DFT (r2SCAN) gives a (010)-oriented Pd₄Cu₃ surface in C2/m, no. 12 a specific surface energy of 1.62 J/m².
r²SCAN, with independent particles predicts that La₂Ru₂Si₂C in C2/m, no. 12 has an imaginary refractive index k of the film at 193 nm of 1.95, an optical constant n of the film at a wavelength of 193 nm of 1.77 and a layer thickness d (OD = 3, λ = 193 nm) of 55 nm.